{"compound": "tetragonal silver cadmium aluminum sulfide (AgCd2AlS4)", "space_group": "I-42m, no. 121", "method": "DFT (r2SCAN)", "electron mass (in the ab plane) [m_e]": 0.22, "electron mass (along c) [m_e]": 0.21}
{"compound": "tetragonal sodium thallium gallium telluride (NaTlGa2Te4)", "space_group": "I422, no. 97", "method": "r2SCAN+rVV10", "electron mass (in the ab plane) [m_e]": 0.32, "electron mass (along c) [m_e]": 0.15}
{"compound": "CaAg3F6", "space_group": "Cmmm", "method": "DFT (r2SCAN)", "electron mass (along b) [m_e]": 10, "electron mass (along a) [m_e]": 11}
{"compound": "SrAgSeBr", "space_group": "R-3m", "method": "r2SCAN+rVV10", "electron mass (in the ab plane) [m_e]": 0.29, "electron mass (along c) [m_e]": 0.52}
{"compound": "tetragonal C24H20N4", "space_group": "I-42m, no. 121", "method": "r2SCAN+rVV10", "electron mass (in the ab plane) [m_e]": 8.3, "electron mass (along c) [m_e]": 12}
{"compound": "monoclinic C5H8N4O3", "space_group": "P2_1, no. 4", "method": "r2SCAN+rVV10", "electron mass (along b) [m_e]": 1.8, "electron mass (along a) [m_e]": 3.5}
{"compound": "monoclinic silver gold oxide (AgAuO2)", "space_group": "P2_1/c, no. 14", "method": "DFT (r2SCAN)", "electron mass (at 9° from [10−1]) [m_e]": 0.36, "electron mass (at 7° from [101]) [m_e]": 0.98, "electron mass (along b) [m_e]": 2.7}
{"compound": "Na2BeCl4", "space_group": "Pnma", "method": "DFT (r2SCAN)", "electron mass (along b) [m_e]": 0.44, "electron mass (along c) [m_e]": 0.46, "electron mass (along a) [m_e]": 0.47}
{"compound": "triclinic C19H38O7", "space_group": "P1, no. 1", "method": "r2SCAN+rVV10", "electron mass (at 15° from the normal to the ac plane) [m_e]": 1.0, "electron mass (at 5° from a) [m_e]": 1.4, "electron mass (normal to the ab plane) [m_e]": 37}
{"compound": "triclinic AgHg(BF4)F2", "space_group": "P1, no. 1", "method": "r2SCAN+rVV10", "electron mass (at 26° from [01−1]) [m_e]": 0.55, "electron mass (at 13° from a) [m_e]": 0.95, "electron mass (at 14° from [1−1−1]) [m_e]": 1.0}
{"compound": "tetragonal yttrium molybdenum oxide (Y2MoO6)", "space_group": "I4_1/acd, no. 142", "method": "DFT (r2SCAN)", "electron mass (in the ab plane) [m_e]": 3.1, "electron mass (along c) [m_e]": 46}
{"compound": "KAgCrO4", "space_group": "P21/m", "method": "DFT (r2SCAN)", "electron mass (along b) [m_e]": 2.2, "electron mass (along a) [m_e]": 2.8}